Task: estimate the Stillinger-Weber (force field) result for Zn3HgTe4 (P63mc).
Answer: elastic constant C44 16.79 GPa

Q: What does PET-OMat-S (machine-learned potential) give for TiW4 (R-3m)?
A: The elastic constant C44 is 92.81 GPa.

Q: What does MACE-MPA-0 (machine-learned potential) give for Au₂BiAlO₄ (P3̄m1)?
A: The elastic constant C44 is 22.61 GPa, the Poisson's ratio (Hill average) is 0.396, the longitudinal speed of sound in a polycrystal is 3.860 km/s, the transverse speed of sound in a polycrystal is 1.605 km/s and the elastic Debye temperature is 221.1 K.

Task: estimate the MACE-MPA-0 (machine-learned potential) result for RbBiO₂ (R3̄m).
Answer: elastic constant C44 29.23 GPa, Poisson's ratio (Hill average) 0.274, longitudinal speed of sound in a polycrystal 3.967 km/s, transverse speed of sound in a polycrystal 2.215 km/s and elastic Debye temperature 273.6 K

Task: estimate the PET-OMat-S (machine-learned potential) result for ordered Al₀.₅Ga₀.₅N (P4/mmm).
Answer: elastic constant C44 228.7 GPa

Q: What does PET-OMAD-S (machine-learned potential) give for LiLaAg₂ (P4/mmm)?
A: The elastic constant C44 is 20.08 GPa, the Poisson's ratio (Hill average) is 0.343, the longitudinal speed of sound in a polycrystal is 3.106 km/s, the transverse speed of sound in a polycrystal is 1.520 km/s and the elastic Debye temperature is 178.9 K.

Q: What does SevenNet-0+D3(BJ) (machine-learned potential) give for BiInGa2O6 (P-3m1)?
A: The elastic constant C44 is 79.18 GPa, the Poisson's ratio (Hill average) is 0.348, the longitudinal speed of sound in a polycrystal is 5.609 km/s, the transverse speed of sound in a polycrystal is 2.708 km/s and the elastic Debye temperature is 389.2 K.

Task: estimate the PBE+D3(BJ) result for Cd₂BiCl (R3m).
Answer: elastic constant C44 2.60 GPa

When Rh (Fm-3m) is measured, the C44 is 184 GPa (fcc, 300 K).
Q: What does LAK give for rhodium?
A: The elastic constant C44 is 180.8 GPa.

Task: estimate the PET-OMat-S (machine-learned potential) result for ordered Ge₁.₅Si₁.₅P₄ (P6̄).
Answer: elastic constant C44 28.62 GPa

Q: What does MACE-MPA-0 (machine-learned potential) give for SnSrTa₂O₆ (P4/mmm) (remark: doubtful: the cell is unstable against strain in DFT)?
A: The elastic constant C44 is 38.04 GPa, the Poisson's ratio (Hill average) is 0.343, the longitudinal speed of sound in a polycrystal is 5.828 km/s, the transverse speed of sound in a polycrystal is 2.852 km/s and the elastic Debye temperature is 401.5 K.

Q: What does EAM (force field) give for Pt₃PdFe₃ (R3)?
A: The elastic constant C44 is 47.63 GPa, the Poisson's ratio (Hill average) is 0.387, the longitudinal speed of sound in a polycrystal is 4.373 km/s, the transverse speed of sound in a polycrystal is 1.880 km/s and the elastic Debye temperature is 268.4 K.

Task: estimate the PET-MAD-S 1.6 (machine-learned potential) result for Nb₃Al₃C₅ (P6₃/mmc).
Answer: elastic constant C44 160.5 GPa, Poisson's ratio (Hill average) 0.234, longitudinal speed of sound in a polycrystal 8.329 km/s, transverse speed of sound in a polycrystal 4.911 km/s and elastic Debye temperature 721.6 K

Q: What does PET-OMAD-S (machine-learned potential) give for B₂NP (P3m1)?
A: The elastic constant C44 is 158.1 GPa.

Experiment gives AlP (F-43m) a Debye temperature of 687 K (300 K). Experiment gives AlP (zincblende, F-43m) a Vickers hardness of 9.4 GPa.
Task: estimate the PET-OMat-S+D3(BJ) (machine-learned potential) result for aluminum phosphide (R3̄m).
Answer: elastic constant C44 35.93 GPa, Poisson's ratio (Hill average) 0.272, Vickers hardness (empirical estimate) 6.363 GPa, longitudinal speed of sound in a polycrystal 7.619 km/s, transverse speed of sound in a polycrystal 4.266 km/s and elastic Debye temperature 514.2 K

Q: What does Stillinger-Weber (force field) give for CdHgZn₂Te₄ (P3m1)?
A: The elastic constant C44 is 15.58 GPa.

Task: estimate the DFT-PBEsol result for BaCdSnH₂ (P3m1) (remark: doubtful: differences from other cells or methods may come from unequal k-meshes, smearings or other settings).
Answer: elastic constant C44 34.88 GPa

Q: What does SevenNet-l3i5+D3(BJ) (machine-learned potential) give for ordered In₀.₅Ga₀.₅P (P3m1)?
A: The elastic constant C44 is 27.19 GPa, the Poisson's ratio (Hill average) is 0.282, the Vickers hardness (empirical estimate) is 4.899 GPa, the longitudinal speed of sound in a polycrystal is 4.875 km/s, the transverse speed of sound in a polycrystal is 2.688 km/s and the elastic Debye temperature is 314.6 K.

Q: What does PET-MAD-S 1.6 (machine-learned potential) give for YScN2 (P4/mmm)?
A: The elastic constant C44 is 138.1 GPa.

Task: estimate the DFT (LDA) result for SnBiSbSe₄ (R3m).
Answer: elastic constant C44 40.31 GPa and Poisson's ratio (Hill average) 0.242

Task: estimate the PET-MAD-S 1.6 (machine-learned potential) result for Ag2Ga3Al3 (P-4m2).
Answer: elastic constant C44 6.99 GPa, Poisson's ratio (Hill average) 0.429, longitudinal speed of sound in a polycrystal 3.942 km/s, transverse speed of sound in a polycrystal 1.390 km/s and elastic Debye temperature 184.6 K

Task: estimate the PET-OMat-S (machine-learned potential) result for Ti₂Fe₄SnC (R3̄m).
Answer: elastic constant C44 45.59 GPa

Task: estimate the MACE-MPA-0 (machine-learned potential) result for HfVCN (R3m).
Answer: elastic constant C44 127.5 GPa, Poisson's ratio (Hill average) 0.270, longitudinal speed of sound in a polycrystal 6.479 km/s, transverse speed of sound in a polycrystal 3.637 km/s and elastic Debye temperature 549.5 K

Task: estimate the PET-OMat-S (machine-learned potential) result for Ta₃Si₃CGe₅ (P3m1).
Answer: elastic constant C44 27.26 GPa

Q: What does DFT-PBE give for ZnSiSe₃ (R3c)?
A: The elastic constant C44 is 5.19 GPa.

Q: What does SevenNet-l3i5 (machine-learned potential) give for Al₈C₅ (R3̄m)?
A: The elastic constant C44 is 20.48 GPa, the Poisson's ratio (Hill average) is 0.342, the longitudinal speed of sound in a polycrystal is 8.282 km/s, the transverse speed of sound in a polycrystal is 4.061 km/s and the elastic Debye temperature is 575.5 K.

Task: estimate the PET-OMat-S (machine-learned potential) result for Hg₃S₂Te (P3m1) (lattice fixed to that of Cd₃S₂Te).
Answer: elastic constant C44 8.33 GPa, Poisson's ratio (Hill average) 0.387, longitudinal speed of sound in a polycrystal 2.890 km/s, transverse speed of sound in a polycrystal 1.242 km/s and elastic Debye temperature 135.5 K

Q: What does PW91 give for Sn5Si (P-3m1)?
A: The elastic constant C44 is 20.51 GPa, the Poisson's ratio (Hill average) is 0.273, the Vickers hardness (empirical estimate) is 3.249 GPa, the longitudinal speed of sound in a polycrystal is 3.682 km/s, the transverse speed of sound in a polycrystal is 2.059 km/s and the elastic Debye temperature is 210.8 K.

Q: What does PET-MAD-S 1.6 (machine-learned potential) give for Zr4MgGeC2 (P-6m2)?
A: The elastic constant C44 is 43.44 GPa.

Q: What does DFT-PBEsol give for Fe₃Ag (Pm3̄m)?
A: The elastic constant C44 is 110.3 GPa, the largest spin moment on one atom is 2.540 μB, the Poisson's ratio (Hill average) is 0.344, the longitudinal speed of sound in a polycrystal is 5.380 km/s, the transverse speed of sound in a polycrystal is 2.622 km/s and the elastic Debye temperature is 376.8 K.

Task: estimate the MACE-MPA-0 (machine-learned potential) result for CuZnO2 (R3m).
Answer: elastic constant C44 17.53 GPa, Poisson's ratio (Hill average) 0.409, longitudinal speed of sound in a polycrystal 5.216 km/s, transverse speed of sound in a polycrystal 2.044 km/s and elastic Debye temperature 300.4 K

Q: What does DFT-PBE give for L12 ZrIr3 (Pm-3m)?
A: The elastic constant C44 is 199.6 GPa, the Poisson's ratio (Hill average) is 0.264, the longitudinal speed of sound in a polycrystal is 5.188 km/s, the transverse speed of sound in a polycrystal is 2.939 km/s and the elastic Debye temperature is 388.3 K.